ordered Ge₀.₅Si₀.₅O₂ (space group Fdd2, no. 43), under uniaxial strain of +1.5% in the [001] direction; MS0; hole effective mass (harmonic mean over directions) 2.324 mₑ